Calculated properties

crystal	symmetry	case	functional	remark	energy of formation [eV]
AgPbSeF	P4/nmm	neutral Se vacancy, 32-atom cell, from the pure elements	HSE06 hybrid DFT	doubtful: it includes the strain energy of another functional's geometry	2.0
La<sub>2</sub>PtPdP<sub>2</sub>	P-6m2	neutral La-site vacancy (VLa), 24-atom supercell, referenced to the pure elements	SG4	-	4.9
ZnO	Pbca	neutral Zn self-interstitial (Zn<sub>i</sub>), Zn-rich limit, 32-atom supercell	r2SCAN meta-GGA	-	3.0
Hf<sub>2</sub>TiPt<sub>9</sub>	P4/mmm	neutral antisite Ti on the Hf sublattice (TiHf), 24-atom supercell, referenced to the pure elements	r2SCAN meta-GGA	-	1.0
TaNb<sub>4</sub>Se<sub>2</sub>S<sub>2</sub>	C2/m	neutral S self-interstitial (S<sub>i</sub>), 27-atom supercell, referenced to the pure elements	r2SCAN meta-GGA	-	3.0
Ti<sub>6</sub>WIr<sub>5</sub>	Cmmm	neutral Ir-site vacancy (VIr) (site 1 of 3), 36-atom supercell, referenced to the pure elements	DFT (PBEsol)	-	2.1
KYGeS₄	P2₁	neutral S-site vacancy (V_S) (site 1 of 4), 28-atom host supercell, chemical potentials taken from the elemental phases	HSE06 hybrid DFT	doubtful: it includes the strain energy of another functional's geometry	1.9
NbW2ReSe8	Imm2	neutral Se vacancy (site 4 of 4), 24-atom cell, from the pure elements	rVV10	-	2.7